Computed values

When AlZn2AgSc4 (R-3m) is calculated with PET-MAD-S 1.6 (machine-learned potential), the incompressibility is 74 GPa.